[PBE+D3(BJ)] TaMoS4 (space group Pm), freestanding sheet, 1 layer: mean distance to the nearest neighbour = 2.426 Å, height between the outermost atoms = 3.134 Å, lattice constant a = 3.245 Å, lattice constant b = 5.626 Å